DFT results

PBEsol+D3(BJ) gives trigonal InGaSe<sub>2</sub> (P3m1) (+0.75% biaxial strain in the (0001) plane) (remark: doubtful: the gap is so narrow that the bands may be inverted) a hole effective mass (harmonic mean over directions) of 0.132 m_e.